[r2SCAN+rVV10] Ba4Nd2Cd3Se10 (Cmc21, #36): VBM-referenced center of mass of the occupied Se 4p partial DOS = -1.64 eV
[r2SCAN+U+rVV10] MnF4 (manganese tetrafluoride) (P21/c, #14): average partial charge on manganese by Bader partitioning = 2.24 e, average partial charge on fluorine by Bader partitioning = -0.56 e
[r2SCAN meta-GGA] NbMnGe (Pnma): ρλ along the worst axis = 26.0 ×10⁻¹⁶ Ω m², spin polarization P of the electric current = -12 %
[r2SCAN meta-GGA] Sr2RuGa3 (P63/mmc, #194), 99Ru Mössbauer parameters: Ru IS vs. Ru metal = -0.39 mm/s, electric quadrupole interaction parameter eQV_zz for ruthenium = -0.49 mm/s, EFG Vzz (Ru) = -6.29 ×10²¹ V/m², electric field gradient asymmetry η at the ruthenium nucleus = 0.00
[r2SCAN + spin-orbit coupling] Ni3Cu (R-3m, #166): magnetocrystalline anisotropy constant = -0.67 MJ/m³, magnetocrystalline anisotropy energy = -0.060 meV per magnetic atom, spin magnetization = 0.58 T
[r2SCAN meta-GGA] Li4Br3Cl (Pmn21): electron effective mass along the c axis = 0.44 m_0, me* along b = 0.45 m_0, electron effective mass along a = 0.45 m_0
[HSE06 hybrid DFT] Rb2NaVCl6 (Fm-3m, #225): magnitude of the largest V magnetic moment within atomic spheres = 1.75 Bohr magnetons
[r2SCAN meta-GGA] CeBi2Cu2O4S2 (I4/mmm, #139): electron occupation of the 6p subshell per bismuth atom = 1.4, centre of gravity of the occupied Bi 6p states with respect to the Fermi energy = -5.26 eV, electron occupation of the 3d subshell per copper atom = 9.7, centre of gravity of the occupied Cu 3d states with respect to the Fermi energy = -2.08 eV, electron occupation of the 2p subshell per oxygen atom = 4.8, centre of gravity of the occupied O 2p states with respect to the Fermi energy = -4.22 eV
[r2SCAN+U shifted to the HSE06 gap] RbNaUBr6 (P-31c): refractive index perpendicular to the c axis at 589 nm = 1.72, refractive index nc at 589 nm = 1.71
[r2SCAN+U] Ni3Sb4O6F6 (I-43m, #217): EFG Vzz (Ni) = -3.70 ×10²¹ V/m², electric field gradient asymmetry η at the nickel nucleus = 0.00, absolute value of the nuclear quadrupole coupling constant of nickel = 14.5 MHz, frequency of the uppermost Ni NQR line = 7.24 MHz, EFG Vzz (Sb) = -38.8 ×10²¹ V/m², electric field gradient asymmetry η at the antimony nucleus = 0.00
[r2SCAN meta-GGA] TiPt4Zn3 (Pmma): mean Bader basin volume V_Bader of Ti = 8.9 Å³, mean Bader basin volume V_Bader of Pt = 19.0 Å³, mean Bader basin volume V_Bader of Zn = 10.4 Å³
[r2SCAN meta-GGA] Mg4TaPd5 (P4/mmm, #123): shear modulus = 55.0 GPa, Young's modulus = 143 GPa, Poisson's ratio ν = 0.30, density ρ = 8.56 g/cm³, hydrostatic bulk modulus = 120 GPa, universal elastic anisotropy index = 0.75
[r2SCAN meta-GGA] SrAu4Zn (C2/m, #12): ρλ along the worst axis = 20.8 ×10⁻¹⁶ Ω m²
[r2SCAN meta-GGA] Rh2ZnIn2 (P4/mbm, #127): theoretical electronic band gap = 0.0 eV
[r2SCAN+rVV10 shifted to the HSE06 gap] Sn(NH2)2F2 (C2/m, #12): refractive index nc at 589 nm = 1.62, index of refraction for 589 nm light polarized perpendicular to the bc-plane = 1.64, index of refraction for b-polarized light (589 nm) = 1.74
[r2SCAN meta-GGA] YRh2Pt (R-3m, #166): ρλ along the worst axis = 19.3 ×10⁻¹⁶ Ω m²
[r2SCAN+U+rVV10] In2GaTiBr6 (P-1, #2): magnetization = 0.037 T
[r2SCAN meta-GGA] Ba2LaBiO6 (I4/m, #87): dNN(Bi–O) = 2.11 Å, dNN(La–O) = 2.34 Å, dNN(Ba–O) = 2.81 Å
[r2SCAN meta-GGA] La2Pd17 (R-3m, #166): 450 nm reflectance = 54 %, 550 nm reflectance = 55 %, 633 nm reflectance = 59 %, 650 nm reflectance = 60 %
[r2SCAN meta-GGA] ErPdSi (Pmmn, #59): formation energy from the elements = -1.1 eV per atom
[r2SCAN meta-GGA] BaAcNpO6 (P-31c, #163): energy above the convex hull = 109 meV per atom, E_coh = 6.11 eV per atom, density ρ = 6.91 g/cm³, formation enthalpy with spin-orbit coupling = -3.154 eV per atom
[r2SCAN+U+rVV10 shifted to the HSE06 gap] CdMn2Br6 (P-31m, #162): static refractive index n(0) = 1.97, electronic part of the relative permittivity (εel) = 3.87, refractive index at a wavelength of 589 nm = 2.02, long-wavelength Δn = 0.042, Δn(589 nm) = 0.047, Abbe number = 28
[r2SCAN+rVV10] Rb4Zr6BCl18 (C2/m, #12): dNN(Zr–B) = 2.33 Å, dNN(Zr–Cl) = 2.53 Å, dNN(Rb–Cl) = 3.13 Å
[HSE06 hybrid DFT] KLiCd3O4 (Cm, #8): theoretical direct band gap = 2.04 eV, theoretical band gap with SOC = 2.04 eV